Computed values

Q: What does r²SCAN give for Cu3GaS4 (space group P-43m, No. 215)?
A: The formation enthalpy is -0.51 eV/atom.

Task: estimate the r2SCAN+U result for NpWO6 (space group R-3, No. 148).
Answer: formation enthalpy -2.57 eV/atom

Task: estimate the r²SCAN result for Rb2GaAlSn4 (space group P21).
Answer: formation enthalpy -0.17 eV/atom

Q: What does r2SCAN+U give for V4O9 (space group C2/c, No. 15)?
A: The formation enthalpy is -2.34 eV/atom.

Q: What does r²SCAN give for AgZnIn4 (space group P4/nbm, No. 125)?
A: The formation enthalpy is -0.01 eV/atom.

Q: What does rVV10 give for In2AsTe4 (space group R-3m, No. 166)?
A: The formation enthalpy is -0.14 eV/atom.

Task: estimate the r2SCAN+rVV10 result for ordered Ga0.25Al0.75P (space group Cm, No. 8).
Answer: formation enthalpy -0.67 eV/atom

Q: What does HSE06 give for alpha-cristobalite SiO2 (space group P41212)?
A: The formation enthalpy is -2.93 eV/atom.
Experiment gives it a formation enthalpy of -909.5 kJ/mol (α-cristobalite, 298 K).